| Compound | Symmetry | Theory | Result |
|---|---|---|---|
| rhombohedral Pd₃Pb₂S₂ (palladium lead sulfide) | R3̄m, no. 166 | r²SCAN | imaginary part of the dielectric constant due to interband transitions at 3 eV 12; imaginary part of the dielectric constant due to interband transitions at 5 eV 6.3 |
| cubic PdGaSi (palladium gallium silicide) | F4̄3m, no. 216 | r²SCAN | imaginary part of the dielectric constant due to interband transitions at 0.5 eV 24; imaginary part of the dielectric constant due to interband transitions at 0.75 eV 17; imaginary part of the dielectric constant due to interband transitions at 1 eV 14; imaginary part of the dielectric constant due to interband transitions at 1.25 eV 12; imaginary part of the dielectric constant due to interband transitions at 1.5 eV 11; imaginary part of the dielectric constant due to interband transitions at 2 eV 12 |
| orthorhombic intermetallic SrCoAl₂ | Cmcm, no. 63 | r²SCAN | imaginary part of the dielectric constant due to interband transitions at 0.5 eV 86; imaginary part of the dielectric constant due to interband transitions at 0.75 eV 40; imaginary part of the dielectric constant due to interband transitions at 1 eV 27; imaginary part of the dielectric constant due to interband transitions at 1.25 eV 22; imaginary part of the dielectric constant due to interband transitions at 1.5 eV 15; imaginary part of the dielectric constant due to interband transitions at 2 eV 10 |
| orthorhombic YAlC (yttrium aluminum carbide) | Cmcm, no. 63 | r²SCAN+rVV10 | imaginary part of the dielectric constant due to interband transitions at 3 eV 13; imaginary part of the dielectric constant due to interband transitions at 5 eV 7.7 |
| hexagonal intermetallic SrInSn | P6̄m2, no. 187 | r²SCAN | imaginary part of the dielectric constant due to interband transitions at 3 eV 14; imaginary part of the dielectric constant due to interband transitions at 5 eV 4.4 |
| hexagonal intermetallic AcIrZn | P6₃/mmc, no. 194 | r²SCAN | imaginary part of the dielectric constant due to interband transitions at 0.5 eV 37; imaginary part of the dielectric constant due to interband transitions at 0.75 eV 30; imaginary part of the dielectric constant due to interband transitions at 1 eV 33; imaginary part of the dielectric constant due to interband transitions at 1.25 eV 26; imaginary part of the dielectric constant due to interband transitions at 1.5 eV 20; imaginary part of the dielectric constant due to interband transitions at 2 eV 27 |
| cubic intermetallic La₄RuIn₁₂ | Im3̄m, no. 229 | r²SCAN | imaginary part of the dielectric constant due to interband transitions at 0.5 eV 91; imaginary part of the dielectric constant due to interband transitions at 0.75 eV 42; imaginary part of the dielectric constant due to interband transitions at 1 eV 48; imaginary part of the dielectric constant due to interband transitions at 1.25 eV 30; imaginary part of the dielectric constant due to interband transitions at 1.5 eV 27; imaginary part of the dielectric constant due to interband transitions at 2 eV 25 |
| tetragonal intermetallic Ca₄YZn₅ | P4/mmm, no. 123 | r²SCAN | imaginary part of the dielectric constant due to interband transitions at 3 eV 7.5; imaginary part of the dielectric constant due to interband transitions at 5 eV 4.2 |